Calculated properties

crystal	symmetry	system	functional	remark	result
HfPtAl	P-62c	neutral Al vacancy, 36-atom cell, from the pure elements	PBEsol	-	formation energy 2.81 eV
CaPdZn2Ge	No. 44	-	r²SCAN	-	volume 18.6 Å³ per atom
In2AlNAs2	No. 156	-	SG4	-	density of states within about 0.2 eV of the Fermi level 0.117 states/eV per atom
YPt2Ni3	No. 191	-	r²SCAN	-	bulk modulus 175 GPa
BeCd2O3	No. 36	-	SG4	doubtful	hole mass (harmonic mean over directions) 1.377 m_e
Hf2TaWSi2	No. 31	-	TM	doubtful: it includes the strain energy of another functional's geometry	formation energy -0.80 eV per atom
ZrNb2MoS8	No. 44	-	r2SCAN+D3(BJ)	doubtful: the cells may be in different spin or electronic states, so their differences needn't come from the stated change	density of states within about 0.4 eV of the Fermi level 0.621 states/eV per atom; spin polarisation near the Fermi level -2.84 %; largest spin moment on one atom 0.115 μB
SrCuO2	No. 63	-	BEEF-vdW	-	density of states within about 0.4 eV of the Fermi level 0.172 states/eV per atom